First-principles data

| formula | system | method | remark | N 1s core-level binding energy (CLBE, from the surface's pre-adsorption vacuum level, aligned to one measured peak) [eV] | N 1s relative binding energy (substrate line set to zero) [eV] | ΔBE_initial(N 1s) vs. substrate peak [eV] | N 1s final-state shift vs. the substrate line [eV] |
|---|---|---|---|---|---|---|---|
| β-Si₃N₄(0001) (6.0 NH₂/nm², 6.0 NH/nm²) | N atom (in a molecule with no bond to the surface; bonded to C and W; one of 2 alike) of intact adsorbed W(NtBu)2(NMe2)2, coverage 0.67 per nm² | r2SCAN ΔSCF on r2SCAN+rVV10 geometries | its lab check passed, but had no case like this | 401.34 | 0.92 | 1.28 | -0.36 |